compound  symmetry  system  method  remark  result  experimental value
hexagonal Ag6La2Ca  P6/mmm, no. 191  -1.6% [11-20] uniaxial strain  r²SCAN  -  theoretical band gap 0.0 eV  -
rhombohedral Ge4SiC3  R3m, no. 160  -  PBEsol  -  density of states within about 0.2 eV of the Fermi level 0.287 states/eV per atom  -
CrAl  Fd-3m  -  PET-OMat-S (machine-learned potential)  -  volume 13 Å³ per atom  -
rhombohedral Li4CaP2  R-3m, no. 166  -  SevenNet-0 (machine-learned potential)  -  formation energy -0.8 eV per atom  -
tetragonal Au2KPO4  I-42m, no. 121  -  PBEsol  -  formation energy -1.2 eV per atom  -
orthorhombic Cu2SiS2Te  Imm2, no. 44  -  PBEsol  without LO-TO splitting  highest zone-center phonon 511 cm⁻¹  -
CH3Cl  Cmc21  -  LDA  -  volume 10 Å³ per atom  -
triclinic FeCuBr2I2  P1, no. 1  +2% (001) biaxial strain  HSE03  -  hole mass (harmonic mean over directions) 2.397 m_e; largest spin moment on one atom 3.920 μB  -
rhombohedral Ti3WHfC5  R3m, no. 160  at a pressure of 6 GPa  PBEsol  -  volume 10 Å³ per atom  -
Ta2Mn4GeSi  P4/mmm  on the lattice of V2Mn4GeSi  BEEF-vdW  -  density of states within about 0.2 eV of the Fermi level 0.883 states/eV per atom  -
rock-salt ZnO  Fm-3m, no. 225  -1.5% [111] uniaxial strain  PBEsol  -  electron effective mass 0.19 electron masses  unstrained ZnO (wurtzite, P63mc): electron mass = 0.24 m_e
tetragonal Mo5NbTi2  P42/mmc, no. 131  -  PET-OMAD-S (machine-learned potential)  -  formation energy -0.1 eV per atom  -
rhombohedral GeAs2Te4  R-3m, no. 166  -  HSEsol  -  theoretical smallest direct gap 0.499 eV  -
α-GeSe  Pnma  +0.75% uniaxial strain along [010]  LDA  -  electron effective mass 0.24 electron masses  -
monoclinic ZnPb5Se6  C2/m, no. 12  -  HSE06  -  theoretical smallest direct gap 1.175 eV  -
ScSb3Se4Te2  Cm  -1% uniaxial strain along [010]  revPBE0  -  theoretical band gap 1.5 eV  -
tetragonal SnMgNa2S4  I-42m, no. 121  -  PET-MAD-S 1.6+D3(BJ) (machine-learned potential)  -  elastic constant C44 9.31 GPa; Poisson's ratio (Hill average) 0.309; longitudinal speed of sound in a polycrystal 4.236 km/s; transverse speed of sound in a polycrystal 2.227 km/s; elastic Debye temperature 268.8 K  -
tetragonal Pt4Ru5  I4/mmm, no. 139  -  r2SCAN+SOC  -  density of states within about 0.2 eV of the Fermi level 0.855 states/eV per atom  -
Pb4CdSeTe4  I4/mmm  -  SCAN+rVV10  -  hole mass (harmonic mean over directions) 0.128 m_e  -
orthorhombic TiCu2Se2Te  Imm2, no. 44  -1.5% (001) biaxial strain  r2SCANh  -  theoretical smallest direct gap 1.274 eV  -
monoclinic ZrSnSe2Te2  C2/m, no. 12  -  r2SCAN+D3(BJ)  doubtful: it relaxed to a cell whose proportions differ from the given one's by over 8%  formation energy -0.8 eV per atom  -
Ba2Cu2BiAs  P-6m2  at 1.5 GPa  r²SCAN  -  change in volume -2.843 %  -
orthorhombic InCuSe2  Cmmm, no. 65  ordering with P2/m symmetry, 67% of pairs unlike  HSE06  doubtful: it includes the strain energy of another functional's geometry  energy relative to the R-3m order 30.98 meV/atom  -
monoclinic CdAg2SiS3Te  Cm, no. 8  +2.4% (001) biaxial strain  LAK  -  theoretical band gap 0.9 eV  -